Simulation summary

Al3Ni [Pnma], rearranged defect that replaces one Al with O | DFT-PBEsol (remark: not checked against measurements) | formation energy relative to that of interstitial O next to a vacancy of Al, vacancy on the 8d Al site: -0.58 eV